r²SCAN gives cleavage along the (010) plane of hafnium oxide (Pca2_1) (polar orthorhombic structure, axes b < c < a, cut between atomic planes 0.71 Å apart, with O outermost on both sides) a traction at a rigid opening displacement of 1.4 Å of 18.1 GPa, a traction at a rigid opening displacement of 1.9 Å of 8.38 GPa, a traction at a rigid opening displacement of 2.6 Å of 2.88 GPa and a traction at a rigid opening displacement of 3.6 Å of 0.64 GPa.

HSE06 ΔSCF on r2SCAN geometries gives the vacancy–lanthanum complex (VO–LaZr) in ordered Hf0.5Zr0.5O2 (Pc) (polar orthorhombic phase, Hf and Zr in alternate (001) planes, charge -3, on the O site with 2 Zr at 2.04 to 2.16 Å and 1 Hf at 2.13 Å, atom: Hf with 6 O at 2.05 to 2.51 Å, 2.0 Å from the defect) (remark: such values missed their lab check, which had only other elements; the frozen core may make Hf's shifts 10 to 20% too large) a Hf 4f core-level binding energy shift from the defect-free crystal of -1.75 eV.